WC predicts that Cs2SnCl3I (space group I4mm, #107) has an electron effective mass of 0.27 m_0. r²SCAN predicts that ordered Cd0.8Mg0.2Se0.2Te0.8 (space group I-4m2, #119) has an electron effective mass of 0.12 m_0.